Computed values

GaAs (gallium arsenide) (P63/mmc), external pressure of 4 GPa by DFT (PBEsol) => electronic density of states at the Fermi level N(EF) 0.389 states/eV per atom
L10 PdPt by WC => density of electronic states g(E) within roughly 0.2 eV on either side of the Fermi level 1.801 states/eV per atom, average Fermi velocity 3.413 10⁵ m/s